Simulation summary

- MnP-type NiSi(010) exposed to 7.9 oxygen atoms per nm², deposited randomly, post-deposition annealed, sample-averaged (N = 2), 114 Å² surface area per cell: PBEsol + Boltzmann transport (remark: the same calculation in r2SCAN missed its lab check on pure metals) diffuse scattering fraction 1 - p (0 for specular scattering) 0.803, dρ/d(1/t) per surface in the thick-film limit, averaged over transport directions 17.46 μΩ cm nm, excess resistivity × film thickness per surface, thick-film limit, for current flow along [100] 13.81 μΩ cm nm, excess resistivity × film thickness per surface, thick-film limit, for current flow along [001] 21.11 μΩ cm nm
- D019 Al3Y(0001) under a thin melt-quenched TiN layer, layer coverage 44 nm⁻², mean over 2 configurations, surface supercell area 137 Å²: r²SCAN + Boltzmann transport (remark: this method missed its lab check on pure metals; a learned potential made the layer; so thin a layer can crystallize, which makes the result depend on the cell) diffuse scattering fraction 1 - p (0 for specular scattering) 0.720, thickness-normalized surface resistivity contribution, Δρ·t per surface, thick film 43.19 μΩ cm nm
- Al-terminated D022 Al3Ti(101) with a flat, clean surface, cut with its top layer 0.87 Å above the next (Ti) layer, primitive surface cell: LAK + Boltzmann transport (remark: the same calculation in r2SCAN missed its lab check on pure metals) diffuse scattering fraction 1 - p (0 for specular scattering) 0.440, dρ/d(1/t) per surface in the thick-film limit, averaged over transport directions 13.26 μΩ cm nm, excess resistivity × film thickness per surface, thick-film limit, for current flow along [010] 10.74 μΩ cm nm, excess resistivity × film thickness per surface, thick-film limit, for current flow along [10$\bar{1}$] 15.76 μΩ cm nm, diffuse scattering fraction 1 - p before relaxation (0 for specular scattering) 0.443, (ρ − ρ$_{bulk}$)·d per surface of a thick film in the fully diffuse limit 30.12 μΩ cm nm
- fcc Rh(111) with an ordered (1×1) O monolayer, smallest surface unit cell: r²SCAN + Boltzmann transport (remark: this method missed its lab check; the layer's order was imposed; the layer has no moiré or disorder to scatter from) diffuse scattering fraction 1 - p (0 for specular scattering) 0.518, thickness-normalized surface resistivity contribution, Δρ·t per surface, thick film 2.69 μΩ cm nm
- D513 Ni2Al3(11-20) under a thin melt-quenched Al2O3 layer, layer coverage 52 nm⁻², mean over 2 configurations, surface supercell area 135 Å²: r²SCAN + Boltzmann transport (remark: this method missed its lab check on pure metals; a learned potential made the layer) diffuse scattering fraction 1 - p (0 for specular scattering) 0.742, dρ/d(1/t) per surface in the thick-film limit, averaged over transport directions 22.56 μΩ cm nm, excess resistivity × film thickness per surface, thick-film limit, for current flow along [0001] 26.13 μΩ cm nm, excess resistivity × film thickness per surface, thick-film limit, for current flow along [1$\bar{1}$00] 18.98 μΩ cm nm
- I4/mmm Pt2Si(112) under a thin melt-quenched Al2O3 layer, layer coverage 51 nm⁻², mean over 2 configurations, surface supercell area 137 Å²: PBEsol+SOC + Boltzmann transport (remark: the same calculation in r2SCAN missed its lab check on pure metals; a learned potential made the layer) diffuse scattering fraction 1 - p (0 for specular scattering) 0.866, dρ/d(1/t) per surface in the thick-film limit, averaged over transport directions 26.98 μΩ cm nm, excess resistivity × film thickness per surface, thick-film limit, for current flow along [11$\bar{1}$] 25.67 μΩ cm nm, excess resistivity × film thickness per surface, thick-film limit, for current flow along [1$\bar{1}$0] 28.33 μΩ cm nm
- I4/mmm Pt2Si(112) with one adsorbed H atom per cell, slab cell with in-plane area A = 137 Å^2: PBEsol+SOC + Boltzmann transport (remark: the same calculation in r2SCAN missed its lab check on pure metals) diffuse scattering fraction 1 - p (0 for specular scattering) 0.872, dρ/d(1/t) per surface in the thick-film limit, averaged over transport directions 27.15 μΩ cm nm, excess resistivity × film thickness per surface, thick-film limit, for current flow along [11$\bar{1}$] 23.84 μΩ cm nm, excess resistivity × film thickness per surface, thick-film limit, for current flow along [1$\bar{1}$0] 30.49 μΩ cm nm, σ$_{d}$ (diffuse scattering, per defect) 8.0 Å², rise in ρd above the clean-surface value, normalised to one defect per nm² 2.50 μΩ cm nm
- C54 TiSi2(001) with one adsorbed Si atom per cell, 157 Å² surface cell, with a the shortest axis and c the longest: r²SCAN + Boltzmann transport (remark: this method missed its lab check on pure metals; the bare face reconstructs in this cell) diffuse scattering fraction 1 - p (0 for specular scattering) 0.449, dρ/d(1/t) per surface in the thick-film limit, averaged over transport directions 7.38 μΩ cm nm, excess resistivity × film thickness per surface, thick-film limit, for current flow along [100] 7.48 μΩ cm nm, excess resistivity × film thickness per surface, thick-film limit, for current flow along [010] 7.28 μΩ cm nm, σ$_{d}$ (diffuse scattering, per defect) 29.3 Å², rise in ρd above the clean-surface value, normalised to one defect per nm² 4.81 μΩ cm nm
- P-3m1 Pt2Al3(01-12) with 8.0 O atoms per nm², deposited at random and annealed, sample-averaged (N = 2), 151 Å² surface area per cell: r²SCAN + Boltzmann transport (remark: this method missed its lab check on pure metals) diffuse scattering fraction 1 - p (0 for specular scattering) 0.858, dρ/d(1/t) per surface in the thick-film limit, averaged over transport directions 24.78 μΩ cm nm, excess resistivity × film thickness per surface, thick-film limit, for current flow along [2$\bar{1}$$\bar{1}$0] 19.79 μΩ cm nm, excess resistivity × film thickness per surface, thick-film limit, for current flow along [01$\bar{1}$$\bar{1}$] 29.77 μΩ cm nm
- fcc Cu(110) surface covered by a thin Cu$_{2}$O layer quenched from the melt, layer coverage 39 nm⁻², mean over 2 configurations, surface supercell area 108 Å²: PBEsol + Boltzmann transport (remark: the same calculation in r2SCAN missed its lab check; a learned potential made the layer) diffuse scattering fraction 1 - p (0 for specular scattering) 0.626, dρ/d(1/t) per surface in the thick-film limit, averaged over transport directions 8.20 μΩ cm nm, excess resistivity × film thickness per surface, thick-film limit, for current flow along [1$\bar{1}$0] 7.77 μΩ cm nm, excess resistivity × film thickness per surface, thick-film limit, for current flow along [001] 8.63 μΩ cm nm
- Hf$_{2}$Si(110)-Hf (CuAl$_{2}$ prototype), flat clean surface, terminated with the top layer 0.87 Å above the next ((Si)) layer, (1×1) surface cell: r²SCAN + Boltzmann transport (remark: this method missed its lab check on pure metals) diffuse scattering fraction 1 - p (0 for specular scattering) 0.285, dρ/d(1/t) per surface in the thick-film limit, averaged over transport directions 9.63 μΩ cm nm, excess resistivity × film thickness per surface, thick-film limit, for current flow along [001] 6.40 μΩ cm nm, excess resistivity × film thickness per surface, thick-film limit, for current flow along [1$\bar{1}$0] 12.93 μΩ cm nm, diffuse scattering fraction 1 - p before relaxation (0 for specular scattering) 0.266, (ρ − ρ$_{bulk}$)·d per surface of a thick film in the fully diffuse limit 33.73 μΩ cm nm
- Al-terminated θ-CuAl2(110) roughened by 0.75 monolayer of its own atoms on random lattice sites, mean of 2 samples, cut with its top layer 1.35 Å above the next (Al) layer, termination variant 1, 163 Å² surface cell: LAK + Boltzmann transport (remark: the same calculation in r2SCAN missed its lab check on pure metals) diffuse scattering fraction 1 - p (0 for specular scattering) 0.872, dρ/d(1/t) per surface in the thick-film limit, averaged over transport directions 11.72 μΩ cm nm, excess resistivity × film thickness per surface, thick-film limit, for current flow along [001] 10.95 μΩ cm nm, excess resistivity × film thickness per surface, thick-film limit, for current flow along [1$\bar{1}$0] 12.49 μΩ cm nm